DFT results

crystal, case, method, remark, migration volume (positive if pressure raises the barrier) [Å³], slope of the migration barrier with tensile biaxial strain in the (001) plane [meV/%], slope of the migration barrier with tensile strain under uniaxial stress along [100] (minimum over orientations) [meV/%], slope of the migration barrier with tensile strain under uniaxial stress along [100] (maximum over orientations) [meV/%]
4H-SiC, "H_i diffusion, path: the lowest for long-range travel within one plane, charge -1", PBEsol, a rival form or path lies close; not checked against measurements, 2.2, -40, -34, -6